Relaxed structures from a DFT study of the reaction O-InCl2* + Sb(SiMe3)3 → O-InCl(Sb(SiMe3)2)* + SiMe3Cl (ligand swap with a co-reactant; following O-H* + InCl3 → O-InCl2* + HCl; the grafted In is bonded to one O and one OH of the surface) on α-cristobalite SiO2(101) with 4.9 single silanols per nm²

They can include metastable forms and reference structures, such as a clean host or a free molecule. Learned potentials proposed many of the starting structures, and made any amorphous part.

A slab (C9Cl2H42InO64SbSi35), relaxed in r2SCAN+rVV10 with the first 40 atoms held:
154
Lattice="12.8567 0 0 -2.0524 12.6918 0 0 0 27.5" pbc="T T F"
H 7.08 2.814 6
H 3.353 5.987 6
H -0.375 9.16 6
H 8.755 12.333 6
H 1.73 0.184 6.474
H 10.859 3.357 6.474
H 7.132 6.53 6.474
H 3.405 9.703 6.474
O 5.86 1.102 7.332
O 2.133 4.275 7.332
O 11.262 7.448 7.332
O 7.535 10.621 7.332
Si 6.589 2.542 7.355
Si 2.862 5.715 7.355
Si -0.866 8.888 7.355
Si 8.264 12.061 7.355
Si 2.254 0.294 7.843
O 9.266 0.518 7.774
Si 11.383 3.467 7.843
O 5.539 3.691 7.774
Si 7.656 6.64 7.843
O 1.812 6.864 7.774
Si 3.929 9.813 7.843
O 10.942 10.037 7.774
O 0 2.816 7.898
O 9.129 5.989 7.898
O 5.402 9.162 7.898
O 1.675 12.335 7.898
Si 5.232 0.017 8.345
O 2.383 1.84 8.29
Si 1.505 3.19 8.345
O 11.512 5.013 8.29
Si 10.634 6.363 8.345
O 7.785 8.186 8.29
Si 6.907 9.536 8.345
O 4.058 11.358 8.29
O 7.806 2.577 8.414
O 4.078 5.75 8.414
O 0.351 8.923 8.414
O 9.48 12.096 8.414
Si 5.377 4.891 8.848
Si 10.78 11.239 8.847
Si 9.107 1.718 8.854
O 10.407 2.676 8.864
O 6.679 5.848 8.864
Si 1.651 8.066 8.853
O 2.954 9.02 8.863
O -0.775 12.195 8.864
O 5.236 0.662 9.826
O 1.528 3.84 9.819
O 10.636 7.002 9.829
O 6.923 10.179 9.824
O 5.183 4.287 10.332
O 10.582 10.657 10.338
O 8.945 1.133 10.355
O 1.468 7.491 10.352
O 0.093 2.164 11.238
Si 4.586 0.424 11.284
Si 0.865 3.589 11.26
O 9.219 5.345 11.284
Si 9.992 6.766 11.288
O 5.485 8.53 11.273
Si 6.279 9.938 11.278
O 1.785 11.686 11.274
O 3.578 1.632 11.648
O -0.16 4.788 11.603
O 8.972 7.968 11.647
O 5.266 11.148 11.63
Si 9.438 1.352 11.884
Si 5.692 4.512 11.852
Si 1.959 7.694 11.883
Si -1.737 10.855 11.851
O -0.275 10.219 12.045
O 7.152 3.87 12.079
O 3.427 7.057 12.117
O 10.905 0.736 12.153
O 9.549 2.917 12.247
O 5.831 6.085 12.178
O -1.619 12.422 12.234
O 2.094 9.25 12.28
O 5.778 0.469 12.385
Si 12.459 1.106 12.368
O 2.023 3.614 12.385
Si 8.683 4.275 12.383
O 11.175 6.788 12.392
Si 4.976 7.438 12.363
O 7.457 9.971 12.386
Si 1.256 10.638 12.409
Si -0.367 5.918 12.749
Si 5.04 12.307 12.733
O 8.387 0.57 12.843
Si 3.359 2.787 12.77
O 4.638 3.774 12.829
O 0.911 6.904 12.835
Si 8.785 9.125 12.77
O 10.076 10.092 12.825
O -0.144 1.765 13.843
O 5.327 8.016 13.838
O 8.808 4.895 13.875
O 1.407 11.284 13.852
H 0.78 1.777 14.136
O 3.006 2.167 14.225
H 9.698 5.083 14.197
O -0.688 5.202 14.178
O 4.678 11.607 14.182
H -0.375 4.297 14.29
O 8.604 8.515 14.266
H 7.766 8.061 14.417
H -0.494 9.116 14.429
H 4.652 8.327 14.459
H 5.243 10.892 14.499
H 3.725 1.795 14.765
H 11.034 8.045 14.883
H 10.726 11.819 15.017
C -0.987 8.632 15.273
H 9.291 10.84 15.336
In 2.534 11.41 15.515
H -0.275 7.947 15.739
C 10.194 11.257 15.786
Cl 5.217 0.965 16.111
Cl 3.815 9.441 16.17
H 2.08 1.999 16.548
Si 11.227 9.876 16.493
H 0.43 1.362 16.567
H 9.891 11.955 16.57
C 1.235 1.754 17.192
H 9.415 8.573 17.488
Sb 0.467 11.054 17.459
H 0.879 2.685 17.646
H 2.077 7.75 17.86
C 10.316 9.041 17.897
H 10.913 8.257 18.366
Si 1.71 0.559 18.539
H 0.447 7.444 18.476
C 1.436 7.824 18.74
H 10.008 9.749 18.668
H 4.009 1.369 18.971
H 3.751 10.125 19.005
H 10.196 12.471 19.007
Si 1.363 9.58 19.371
H 1.849 7.172 19.516
C 0.22 0.163 19.604
C 3.114 1.221 19.578
C 3.057 10.206 19.843
H 2.833 2.187 20.009
H -0.125 1.078 20.095
H 3.028 11.249 20.164
H 3.361 0.547 20.401
H -1.605 12.123 20.379
H -0.824 9.435 20.568
H 3.453 9.609 20.671
C 0.199 9.705 20.834
H 0.188 10.714 21.252
H 0.531 9.023 21.623

A slab (Cl2H15InO64Si32), relaxed in r2SCAN+rVV10 with the first 40 atoms held:
114
Lattice="12.8567 0 0 -2.0524 12.6918 0 0 0 27.5" pbc="T T F"
H 7.08 2.814 6
H 3.353 5.987 6
H -0.375 9.16 6
H 8.755 12.333 6
H 1.73 0.184 6.474
H 10.859 3.357 6.474
H 7.132 6.53 6.474
H 3.405 9.703 6.474
O 5.86 1.102 7.332
O 2.133 4.275 7.332
O 11.262 7.448 7.332
O 7.535 10.621 7.332
Si 6.589 2.542 7.355
Si 2.862 5.715 7.355
Si -0.866 8.888 7.355
Si 8.264 12.061 7.355
Si 2.254 0.294 7.843
O 9.266 0.518 7.774
Si 11.383 3.467 7.843
O 5.539 3.691 7.774
Si 7.656 6.64 7.843
O 1.812 6.864 7.774
Si 3.929 9.813 7.843
O 10.942 10.037 7.774
O 0 2.816 7.898
O 9.129 5.989 7.898
O 5.402 9.162 7.898
O 1.675 12.335 7.898
Si 5.232 0.017 8.345
O 2.383 1.84 8.29
Si 1.505 3.19 8.345
O 11.512 5.013 8.29
Si 10.634 6.363 8.345
O 7.785 8.186 8.29
Si 6.907 9.536 8.345
O 4.058 11.358 8.29
O 7.806 2.577 8.414
O 4.078 5.75 8.414
O 0.351 8.923 8.414
O 9.48 12.096 8.414
Si 1.645 8.064 8.849
Si 10.779 11.237 8.85
Si 9.108 1.72 8.853
O 10.408 2.675 8.865
Si 5.377 4.895 8.858
O 6.682 5.846 8.864
O 2.954 9.014 8.866
O -0.775 12.192 8.863
O 5.242 0.629 9.848
O 1.529 3.837 9.818
O 10.647 7.006 9.822
O 6.984 10.152 9.83
O 1.405 7.482 10.335
O 10.564 10.656 10.336
O 8.926 1.151 10.358
O 5.186 4.364 10.375
O 0.098 2.14 11.219
O 9.234 5.315 11.24
O 5.515 8.463 11.214
Si 4.573 0.362 11.296
Si 0.866 3.566 11.257
Si 9.997 6.746 11.272
Si 6.322 9.865 11.262
O 1.741 11.642 11.251
O -0.167 4.755 11.606
O 8.966 7.935 11.631
O 5.289 11.082 11.553
O 3.602 1.582 11.696
Si 9.422 1.35 11.889
Si 5.66 4.55 11.915
Si 1.909 7.661 11.86
Si 11.073 10.847 11.862
O 3.386 7.021 12.009
O -0.327 10.187 12.046
O 10.893 0.747 12.133
O 7.138 3.944 12.127
O -1.637 12.413 12.236
O 9.493 2.904 12.303
Si 4.896 7.473 12.339
O 2.056 9.215 12.269
O 5.758 0.32 12.425
Si 12.451 1.101 12.365
O 2.034 3.587 12.37
Si 8.685 4.302 12.387
O 5.749 6.103 12.37
O 11.169 6.766 12.382
O 7.428 9.882 12.435
Si 1.201 10.594 12.385
Si 5.076 12.211 12.67
O 8.371 0.521 12.82
Si 3.348 2.751 12.798
Si -0.388 5.882 12.752
O 0.899 6.86 12.836
Si 8.788 9.055 12.798
O 10.012 10.106 12.822
O 4.632 3.731 12.855
O 5.018 8.346 13.715
O -0.173 1.786 13.823
O 8.879 5.002 13.843
O 1.386 11.252 13.828
H 5.215 10.474 14.113
O 4.813 11.364 14.1
H 0.724 1.727 14.183
O 2.948 2.15 14.245
H 9.779 5.017 14.195
O -0.75 5.168 14.168
H -0.373 4.299 14.342
H 8.498 7.428 14.303
O 8.662 8.375 14.254
H 4.507 8.114 14.501
H 3.595 1.701 14.808
In 2.855 11.268 15.17
Cl 4.973 0.643 16.25
Cl 3.263 9.252 16.273

A slab (C6ClH33InO64SbSi34), relaxed in r2SCAN+rVV10 with the first 40 atoms held:
140
Lattice="12.8567 0 0 -2.0524 12.6918 0 0 0 27.5" pbc="T T F"
H 7.08 2.814 6
H 3.353 5.987 6
H -0.375 9.16 6
H 8.755 12.333 6
H 1.73 0.184 6.474
H 10.859 3.357 6.474
H 7.132 6.53 6.474
H 3.405 9.703 6.474
O 5.86 1.102 7.332
O 2.133 4.275 7.332
O 11.262 7.448 7.332
O 7.535 10.621 7.332
Si 6.589 2.542 7.355
Si 2.862 5.715 7.355
Si -0.866 8.888 7.355
Si 8.264 12.061 7.355
Si 2.254 0.295 7.843
O 9.267 0.518 7.773
Si 11.383 3.467 7.843
O 5.539 3.691 7.773
Si 7.656 6.64 7.843
O 1.812 6.864 7.773
Si 3.929 9.813 7.843
O 10.941 10.037 7.773
O 0 2.816 7.898
O 9.129 5.989 7.898
O 5.402 9.162 7.898
O 1.675 12.335 7.898
Si 5.232 0.017 8.345
O 2.383 1.84 8.29
Si 1.505 3.19 8.345
O 11.512 5.013 8.29
Si 10.634 6.363 8.345
O 7.785 8.186 8.29
Si 6.907 9.536 8.345
O 4.058 11.358 8.29
O 7.806 2.577 8.414
O 4.078 5.75 8.414
O 0.351 8.923 8.414
O 9.481 12.096 8.414
Si 1.651 8.067 8.849
Si 9.106 1.719 8.858
O 10.407 2.675 8.866
Si 5.378 4.894 8.855
O 6.682 5.847 8.863
O 2.955 9.019 8.863
Si 10.779 11.237 8.855
O -0.776 12.193 8.863
O 5.22 0.649 9.836
O 1.515 3.835 9.817
O 10.655 6.991 9.831
O 6.969 10.181 9.816
O 1.454 7.492 10.344
O 8.92 1.157 10.367
O 5.184 4.354 10.366
O 10.569 10.662 10.35
O 0.069 2.143 11.23
Si 0.833 3.573 11.247
O 9.205 5.308 11.239
O 5.473 8.498 11.173
Si 6.272 9.907 11.233
O 1.694 11.693 11.247
Si 4.545 0.406 11.287
Si 9.98 6.732 11.267
O 5.241 11.11 11.54
O -0.208 4.768 11.57
O 8.951 7.933 11.599
O 3.582 1.642 11.672
Si 9.379 1.341 11.912
Si 5.643 4.562 11.907
Si 1.911 7.713 11.88
Si 11.053 10.847 11.888
O 3.395 7.115 12.127
O -0.341 10.223 12.112
O 10.858 0.761 12.173
O 7.111 3.946 12.155
O 9.455 2.899 12.329
O 5.771 6.128 12.307
Si 4.937 7.505 12.342
O 2.025 9.267 12.282
O -1.696 12.411 12.279
O 5.739 0.373 12.394
Si 12.417 1.115 12.387
O 1.989 3.629 12.366
Si 8.659 4.3 12.394
O 11.129 6.752 12.408
O 7.399 9.918 12.391
Si 1.194 10.663 12.42
Si -0.397 5.886 12.728
Si 8.729 9.057 12.746
Si 5.01 12.215 12.692
O 8.334 0.503 12.837
Si 3.313 2.796 12.787
O 0.868 6.888 12.804
O 9.992 10.059 12.831
O 4.584 3.797 12.851
O -0.182 1.821 13.836
O 8.888 5.025 13.841
O 5.164 8.296 13.768
O 1.423 11.334 13.838
H 5.005 10.396 14.016
O 4.713 11.325 14.078
H 0.725 1.764 14.174
O 2.908 2.191 14.229
H -0.38 4.233 14.239
H 9.782 4.955 14.201
O -0.688 5.145 14.153
H 6.045 8.186 14.154
O 8.379 8.327 14.16
H 8.691 7.421 14.272
H 0.018 8.984 14.69
H 3.618 1.785 14.767
H 2.875 7.4 14.844
H 1.898 5.987 15.251
H -0.804 7.529 15.272
In 2.757 11.382 15.369
C -0.269 8.431 15.586
C 2.41 6.858 15.668
Cl 5.277 1.03 15.776
H -0.578 11.394 15.882
H 2.3 0.231 16.188
H -0.968 9.049 16.152
H 3.209 6.505 16.323
Si 1.201 7.915 16.625
C -0.351 12.133 16.651
H -1.294 12.59 16.969
Sb 2.563 9.886 17.64
H 0.042 6.054 17.736
C 0.59 6.929 18.098
Si 0.503 11.417 18.163
H -1.193 9.62 18.53
H 3.939 0.719 18.682
H 1.421 6.572 18.71
H -0.08 7.502 18.739
C -0.733 10.4 19.139
C 3.186 0.135 19.216
H 2.358 0.805 19.468
H -1.533 11.056 19.494
H -0.278 9.925 20.01
H 1.576 12.47 20.147

A slab (C6ClH33InO64SbSi34), relaxed in r2SCAN+rVV10 with the first 40 atoms held:
140
Lattice="12.8567 0 0 -2.0524 12.6918 0 0 0 27.5" pbc="T T F"
H 7.08 2.814 6
H 3.353 5.987 6
H -0.375 9.16 6
H 8.755 12.333 6
H 1.73 0.184 6.474
H 10.859 3.357 6.474
H 7.132 6.53 6.474
H 3.405 9.703 6.474
O 5.86 1.102 7.332
O 2.133 4.275 7.332
O 11.262 7.448 7.332
O 7.535 10.621 7.332
Si 6.589 2.542 7.355
Si 2.862 5.715 7.355
Si -0.866 8.888 7.355
Si 8.264 12.061 7.355
Si 2.254 0.295 7.843
O 9.267 0.518 7.773
Si 11.383 3.467 7.843
O 5.539 3.691 7.773
Si 7.656 6.64 7.843
O 1.812 6.864 7.773
Si 3.929 9.813 7.843
O 10.941 10.037 7.773
O 0 2.816 7.898
O 9.129 5.989 7.898
O 5.402 9.162 7.898
O 1.675 12.335 7.898
Si 5.232 0.017 8.345
O 2.383 1.84 8.29
Si 1.505 3.19 8.345
O 11.512 5.013 8.29
Si 10.634 6.363 8.345
O 7.785 8.186 8.29
Si 6.907 9.536 8.345
O 4.058 11.358 8.29
O 7.806 2.577 8.414
O 4.078 5.75 8.414
O 0.351 8.923 8.414
O 9.481 12.096 8.414
Si 1.649 8.066 8.849
Si 9.108 1.721 8.852
O 10.407 2.677 8.864
Si 5.377 4.893 8.855
O 6.68 5.848 8.863
O 2.954 9.018 8.864
Si 10.78 11.237 8.855
O -0.775 12.194 8.863
O 5.217 0.634 9.843
O 1.523 3.852 9.808
O 10.655 7.002 9.826
O 6.955 10.168 9.826
O 1.44 7.483 10.338
O 8.933 1.153 10.358
O 5.19 4.332 10.36
O 10.58 10.665 10.352
O 0.103 2.147 11.213
Si 0.849 3.586 11.241
O 9.183 5.345 11.233
O 5.451 8.521 11.214
Si 4.554 0.406 11.303
Si 9.977 6.758 11.263
Si 6.266 9.92 11.253
O 1.717 11.687 11.303
O -0.209 4.764 11.566
O 8.962 7.968 11.598
O 5.26 11.148 11.56
O 3.58 1.64 11.671
Si 9.416 1.371 11.89
Si 5.655 4.544 11.899
Si 1.912 7.688 11.871
Si 11.068 10.858 11.888
O 3.391 7.075 12.093
O -0.333 10.218 12.118
O 10.887 0.777 12.155
O 7.125 3.933 12.151
O 9.502 2.934 12.277
O 5.781 6.115 12.274
Si 4.927 7.479 12.347
O 2.031 9.239 12.28
O -1.666 12.424 12.268
O 5.753 0.411 12.407
Si 12.446 1.127 12.374
O 2.011 3.652 12.354
Si 8.671 4.313 12.381
O 11.13 6.761 12.4
O 7.394 9.928 12.413
Si 1.204 10.634 12.449
Si -0.406 5.881 12.724
Si 5.042 12.275 12.692
O 8.362 0.564 12.827
Si 3.316 2.796 12.785
O 0.871 6.869 12.806
Si 8.737 9.081 12.757
O 9.991 10.095 12.831
O 4.602 3.78 12.855
O -0.157 1.843 13.818
O 8.905 5.01 13.838
O 5.109 8.2 13.804
O 1.432 11.257 13.892
H 0.758 1.815 14.143
O -0.725 5.135 14.141
O 4.776 11.461 14.12
O 2.874 2.187 14.214
H -0.424 4.221 14.225
H 9.807 4.952 14.18
O 8.423 8.351 14.176
H 5.266 10.63 14.211
H 8.762 7.457 14.296
H 5.947 8.045 14.256
H 2.953 6.528 14.656
H 3.502 1.68 14.763
H 0.535 8.732 14.751
H 1.766 5.404 15.32
In 2.806 11.158 15.378
C 2.514 6.158 15.582
H -0.501 7.548 15.551
C 0.268 8.309 15.719
Cl 4.875 0.773 16.084
H 3.305 5.668 16.155
H -0.174 9.106 16.322
Si 1.726 7.522 16.588
Sb 3.658 9.202 17.084
H 0.438 5.98 17.995
H 0.765 11.696 18.045
C 1.132 6.799 18.213
H 0.203 10.118 18.612
H 3.664 12.657 18.658
H 1.95 6.39 18.807
H 0.598 7.531 18.82
C 0.847 10.966 18.853
Si 2.626 10.442 19.122
C 3.69 11.938 19.477
H 4.729 11.651 19.648
H 0.457 11.435 19.761
H 2.129 8.372 20.445
H 3.327 12.441 20.379
C 2.733 9.269 20.581
H 3.764 8.957 20.76
H 2.379 9.779 21.482

A slab (C6ClH33InO64SbSi34), relaxed in r2SCAN+rVV10 with the first 40 atoms held:
140
Lattice="12.8567 0 0 -2.0524 12.6918 0 0 0 27.5" pbc="T T F"
H 7.08 2.814 6
H 3.353 5.987 6
H -0.375 9.16 6
H 8.755 12.333 6
H 1.73 0.184 6.474
H 10.859 3.357 6.474
H 7.132 6.53 6.474
H 3.405 9.703 6.474
O 5.86 1.102 7.332
O 2.133 4.275 7.332
O 11.262 7.448 7.332
O 7.535 10.621 7.332
Si 6.589 2.542 7.355
Si 2.862 5.715 7.355
Si -0.866 8.888 7.355
Si 8.264 12.061 7.355
Si 2.254 0.295 7.843
O 9.267 0.518 7.773
Si 11.383 3.467 7.843
O 5.539 3.691 7.773
Si 7.656 6.64 7.843
O 1.812 6.864 7.773
Si 3.929 9.813 7.843
O 10.941 10.037 7.773
O 0 2.816 7.898
O 9.129 5.989 7.898
O 5.402 9.162 7.898
O 1.675 12.335 7.898
Si 5.232 0.017 8.345
O 2.383 1.84 8.29
Si 1.505 3.19 8.345
O 11.512 5.013 8.29
Si 10.634 6.363 8.345
O 7.785 8.186 8.29
Si 6.907 9.536 8.345
O 4.058 11.358 8.29
O 7.806 2.577 8.414
O 4.078 5.75 8.414
O 0.351 8.923 8.414
O 9.481 12.096 8.414
Si 9.106 1.719 8.856
O 10.407 2.675 8.865
Si 5.378 4.894 8.856
O 6.682 5.847 8.863
Si 1.65 8.066 8.854
O 2.955 9.018 8.863
Si 10.777 11.237 8.852
O -0.777 12.192 8.864
O 5.231 0.653 9.834
O 1.515 3.832 9.819
O 10.656 6.997 9.827
O 6.971 10.176 9.818
O 10.551 10.656 10.341
O 8.923 1.152 10.363
O 5.188 4.351 10.367
O 1.452 7.502 10.354
O 0.064 2.157 11.243
O 9.217 5.312 11.24
O 5.478 8.492 11.178
Si 6.273 9.901 11.233
O 1.697 11.682 11.204
Si 4.546 0.395 11.278
Si 0.842 3.579 11.257
Si 9.987 6.739 11.266
O 5.243 11.109 11.532
O -0.181 4.787 11.586
O 8.953 7.936 11.599
O 3.579 1.626 11.665
Si 9.386 1.341 11.907
Si 5.649 4.552 11.908
Si 1.913 7.723 11.893
Si 11.046 10.846 11.872
O 3.395 7.122 12.13
O -0.349 10.211 12.074
O 10.86 0.753 12.172
O 7.123 3.95 12.154
O 9.466 2.899 12.318
O 5.764 6.118 12.313
Si 4.938 7.5 12.35
O 2.024 9.28 12.289
O -1.688 12.41 12.254
O 5.731 0.359 12.397
Si 12.42 1.111 12.388
O 2.005 3.617 12.372
Si 8.673 4.302 12.393
O 11.139 6.769 12.402
O 7.398 9.918 12.395
Si 1.179 10.672 12.386
Si -0.392 5.904 12.742
Si 8.73 9.06 12.745
Si 5.016 12.214 12.682
O 8.331 0.51 12.828
Si 3.322 2.774 12.788
O 4.601 3.767 12.85
O 0.877 6.903 12.83
O 9.989 10.068 12.828
O -0.177 1.786 13.847
O 8.908 5.019 13.842
O 5.173 8.288 13.772
O 1.381 11.393 13.784
H 5.046 10.408 14.021
O 4.735 11.331 14.075
H 0.736 1.745 14.173
O 2.915 2.16 14.225
H 9.811 4.963 14.185
O -0.725 5.164 14.157
H 6.043 8.155 14.174
O 8.393 8.33 14.163
H -0.344 4.29 14.298
H 8.713 7.426 14.273
H -0.488 8.776 14.524
H 3.58 1.693 14.764
In 2.738 11.242 15.295
C -0.841 8.458 15.508
H 10.931 8.607 15.529
H -0.635 7.392 15.614
H -0.298 11.593 15.634
Cl 5.126 0.825 15.981
C -0.52 11.257 16.651
Sb 2.523 8.984 16.794
H -1.6 11.358 16.802
Si -0.048 9.457 16.874
H -0.021 11.924 17.356
H 5.01 11.616 17.969
C -0.637 8.836 18.544
H 5.604 10.035 18.499
H 11.13 8.915 18.608
H 2.128 12.509 18.591
H -0.368 7.789 18.697
C 4.933 10.858 18.752
Si 3.165 10.274 18.958
H -0.215 9.415 19.367
C 2.082 11.746 19.369
H 1.038 11.467 19.519
H 5.29 11.308 19.683
H 3.718 8.168 20.168
C 3.063 9.022 20.349
H 2.441 12.198 20.3
H 2.047 8.642 20.475
H 3.365 9.484 21.294

A slab (C6ClH33InO64SbSi34), relaxed in r2SCAN+rVV10 with the first 40 atoms held:
140
Lattice="12.8567 0 0 -2.0524 12.6918 0 0 0 27.5" pbc="T T F"
H 7.08 2.814 6
H 3.353 5.987 6
H -0.375 9.16 6
H 8.755 12.333 6
H 1.73 0.184 6.474
H 10.859 3.357 6.474
H 7.132 6.53 6.474
H 3.405 9.703 6.474
O 5.86 1.102 7.332
O 2.133 4.275 7.332
O 11.262 7.448 7.332
O 7.535 10.621 7.332
Si 6.589 2.542 7.355
Si 2.862 5.715 7.355
Si -0.866 8.888 7.355
Si 8.264 12.061 7.355
Si 2.254 0.294 7.843
O 9.266 0.518 7.774
Si 11.383 3.467 7.843
O 5.539 3.691 7.774
Si 7.656 6.64 7.843
O 1.812 6.864 7.774
Si 3.929 9.813 7.843
O 10.942 10.037 7.774
O 0 2.816 7.898
O 9.129 5.989 7.898
O 5.402 9.162 7.898
O 1.675 12.335 7.898
Si 5.232 0.017 8.345
O 2.383 1.84 8.29
Si 1.505 3.19 8.345
O 11.512 5.013 8.29
Si 10.634 6.363 8.345
O 7.785 8.186 8.29
Si 6.907 9.536 8.345
O 4.058 11.358 8.29
O 7.806 2.577 8.414
O 4.078 5.75 8.414
O 0.351 8.923 8.414
O 9.48 12.096 8.414
Si 10.779 11.238 8.85
Si 9.107 1.72 8.854
O 10.408 2.675 8.865
Si 5.376 4.894 8.857
O 6.681 5.846 8.864
Si 1.645 8.065 8.85
O 2.956 9.012 8.865
O -0.775 12.193 8.863
O 5.244 0.646 9.838
O 1.536 3.839 9.815
O 10.648 6.998 9.829
O 6.982 10.145 9.834
O 1.406 7.495 10.34
O 10.562 10.663 10.34
O 8.929 1.153 10.361
O 5.177 4.356 10.369
O 0.094 2.139 11.206
Si 0.866 3.562 11.247
O 5.523 8.466 11.244
O 1.765 11.63 11.206
Si 4.58 0.36 11.285
O 9.225 5.314 11.25
Si 10 6.738 11.28
Si 6.325 9.871 11.272
O -0.17 4.752 11.585
O 8.978 7.935 11.643
O 5.298 11.086 11.565
O 3.589 1.567 11.688
Si 9.416 1.348 11.896
Si 5.65 4.532 11.911
Si 1.908 7.672 11.866
Si 11.085 10.857 11.861
O 3.384 7.03 12.015
O -0.314 10.202 12.04
O 10.891 0.752 12.143
O 7.129 3.927 12.117
O -1.638 12.42 12.245
O 9.491 2.904 12.309
Si 4.899 7.461 12.349
O 2.045 9.22 12.298
O 5.768 0.336 12.404
Si 12.449 1.109 12.362
O 2.027 3.582 12.365
Si 8.671 4.294 12.388
O 5.743 6.085 12.364
O 11.169 6.745 12.397
O 7.444 9.885 12.436
Si 1.216 10.624 12.377
Si -0.379 5.864 12.744
Si 5.067 12.213 12.689
O 8.371 0.52 12.83
Si 3.336 2.733 12.792
O 0.9 6.852 12.833
Si 8.804 9.064 12.798
O 10.035 10.106 12.833
O 4.621 3.716 12.85
O -0.161 1.809 13.815
O 8.844 4.993 13.849
O 5.025 8.289 13.755
O 1.406 11.338 13.784
H 5.199 10.473 14.098
O 4.806 11.364 14.108
H 0.747 1.764 14.152
O 2.922 2.137 14.236
H -0.4 4.202 14.241
H 9.745 5.035 14.194
O -0.701 5.115 14.156
H 8.39 7.477 14.304
O 8.696 8.389 14.265
H 4.501 7.997 14.515
H -0.364 8.73 14.54
H 3.569 1.647 14.773
In 2.796 11.172 15.255
H -0.465 7.256 15.512
C -0.671 8.327 15.508
H 11.102 8.469 15.588
H -0.146 11.433 15.887
Cl 5.045 0.717 16.083
Sb 2.761 8.809 16.604
Si 0.192 9.196 16.91
C -0.274 11.011 16.888
H -1.337 11.099 17.139
H 0.288 11.618 17.599
H 5.267 11.48 17.653
H 6.009 9.895 17.903
C 5.349 10.642 18.348
H 0.024 7.366 18.585
C -0.261 8.42 18.554
H -1.344 8.478 18.703
H 2.476 12.121 18.711
Si 3.665 9.936 18.759
H 5.83 11.015 19.258
H 0.219 8.925 19.394
C 2.568 11.299 19.423
H 4.488 7.779 19.692
H 1.567 10.943 19.672
C 3.824 8.574 20.036
H 2.856 8.124 20.264
H 3.015 11.701 20.338
H 4.234 8.976 20.967

A slab (C6ClH33InO64SbSi34), relaxed in r2SCAN+rVV10 with the first 40 atoms held:
140
Lattice="12.8567 0 0 -2.0524 12.6918 0 0 0 27.5" pbc="T T F"
H 7.08 2.814 6
H 3.353 5.987 6
H -0.375 9.16 6
H 8.755 12.333 6
H 1.73 0.184 6.474
H 10.859 3.357 6.474
H 7.132 6.53 6.474
H 3.405 9.703 6.474
O 5.86 1.102 7.332
O 2.133 4.275 7.332
O 11.262 7.448 7.332
O 7.535 10.621 7.332
Si 6.589 2.542 7.355
Si 2.862 5.715 7.355
Si -0.866 8.888 7.355
Si 8.264 12.061 7.355
Si 2.254 0.295 7.843
O 9.267 0.518 7.773
Si 11.383 3.467 7.843
O 5.539 3.691 7.773
Si 7.656 6.64 7.843
O 1.812 6.864 7.773
Si 3.929 9.813 7.843
O 10.941 10.037 7.773
O 0 2.816 7.898
O 9.129 5.989 7.898
O 5.402 9.162 7.898
O 1.675 12.335 7.898
Si 5.232 0.017 8.345
O 2.383 1.84 8.29
Si 1.505 3.19 8.345
O 11.512 5.013 8.29
Si 10.634 6.363 8.345
O 7.785 8.186 8.29
Si 6.907 9.536 8.345
O 4.058 11.358 8.29
O 7.806 2.577 8.414
O 4.078 5.75 8.414
O 0.351 8.923 8.414
O 9.481 12.096 8.414
Si 1.645 8.065 8.849
Si 10.779 11.238 8.85
Si 9.107 1.72 8.855
O 10.408 2.675 8.864
Si 5.377 4.894 8.857
O 6.682 5.846 8.864
O 2.956 9.012 8.865
O -0.775 12.192 8.863
O 5.243 0.646 9.838
O 1.535 3.837 9.816
O 10.649 6.998 9.828
O 6.983 10.145 9.833
O 1.402 7.494 10.339
O 10.559 10.662 10.339
O 8.929 1.153 10.362
O 5.179 4.358 10.371
O 0.09 2.136 11.206
Si 0.863 3.559 11.248
O 9.223 5.31 11.243
O 5.518 8.465 11.236
O 1.758 11.63 11.201
Si 4.577 0.358 11.284
Si 9.997 6.735 11.276
Si 6.322 9.869 11.269
O -0.172 4.751 11.584
O 8.974 7.931 11.637
O 5.294 11.085 11.558
O 3.588 1.567 11.686
Si 9.41 1.346 11.899
Si 5.646 4.535 11.914
Si 1.902 7.673 11.865
Si 11.077 10.854 11.862
O 3.378 7.031 12.013
O -0.321 10.201 12.04
O 10.886 0.753 12.15
O 7.125 3.935 12.128
O -1.646 12.417 12.248
O 9.483 2.903 12.314
Si 4.892 7.465 12.346
O 2.038 9.221 12.294
O 5.763 0.33 12.404
Si 12.445 1.109 12.365
O 2.023 3.579 12.366
Si 8.67 4.296 12.388
O 5.735 6.089 12.368
O 11.163 6.742 12.396
O 7.438 9.881 12.435
Si 1.209 10.625 12.373
Si -0.383 5.863 12.743
Si 5.062 12.205 12.689
O 8.365 0.515 12.829
Si 3.334 2.73 12.792
O 4.616 3.716 12.85
O 0.893 6.854 12.832
Si 8.796 9.057 12.796
O 10.026 10.101 12.831
O 5.014 8.304 13.747
O -0.161 1.81 13.816
O 8.856 5.005 13.844
O 1.403 11.342 13.778
H 0.749 1.768 14.149
H 5.177 10.447 14.075
O 4.801 11.347 14.101
O 2.92 2.132 14.236
H -0.408 4.2 14.241
H 9.76 5.035 14.185
O -0.707 5.114 14.154
H 8.434 7.442 14.286
O 8.679 8.373 14.257
H 4.485 8.013 14.505
H -0.417 8.753 14.513
H 3.564 1.634 14.769
In 2.789 11.155 15.251
H -0.543 7.28 15.483
C -0.728 8.355 15.482
H 11.05 8.519 15.566
H -0.145 11.452 15.879
Cl 5.045 0.695 16.087
Sb 2.718 8.767 16.556
Si 0.159 9.201 16.883
C -0.269 11.026 16.879
H -1.325 11.137 17.146
H 5.321 11.32 17.622
H 0.319 11.615 17.584
H 5.994 9.701 17.847
C 5.372 10.47 18.308
H -0.06 7.359 18.54
C -0.304 8.423 18.524
H 11.474 8.521 18.684
Si 3.663 9.83 18.724
H 2.557 12.06 18.705
H 5.877 10.811 19.217
H 0.202 8.9 19.365
C 2.623 11.227 19.407
H 4.389 7.624 19.622
H 1.611 10.907 19.659
C 3.775 8.45 19.986
H 2.789 8.05 20.232
H 3.09 11.601 20.324
H 4.225 8.823 20.911
